hexagonal Hf3Zr3GeSb2 (space group P-62m, hexagonal)
functional: r²SCAN
remark: metallic, and in good metals electrons carry most of the heat
bulk over shear modulus: 1.88
longitudinal sound speed: 4.74 km/s
transverse sound speed: 2.64 km/s
mean sound speed: 2.94 km/s
Debye temperature: 316 K
minimum lattice thermal conductivity: 0.72 W/(m K)

monoclinic Mg-Au-Ga compound Mg3Au4Ga2 (space group C2/m, monoclinic)
functional: r²SCAN
electrons per atom (filled shells, Au 5d): 9.7
band centre from the Fermi level (filled shells, Au 5d): -5.26 eV
electrons per atom (filled shells, Ga 4s): 1.4
band centre from the Fermi level (filled shells, Ga 4s): -6.55 eV
electrons per atom (filled shells, Ga 4p): 2.6
band centre from the Fermi level (filled shells, Ga 4p): -3.62 eV

orthorhombic NiSbO2 (space group C2221, orthorhombic)
functional: r²SCAN+U shifted to the HSE06 gap
theoretical onset above band gap: 0.01 eV
onset of direct absorption at 10 per μm: 1.56 eV
direct absorption at 589 nm: 16 per μm
efficiency of an ideal solar cell 0.5 μm thick by direct absorption: 26.1 %

monoclinic thallium manganese palladium bromide (Tl2MnPdBr6) (space group C2/m, monoclinic)
functional: HSE
theoretical band gap: 1.95 eV